Ba2O6SnTi [Fm-3m] by MACE-MPA-0 (machine-learned potential) → energy of mixing from BaTiO3 and BaSnO3 in the Pm-3m structure -1.998 meV/atom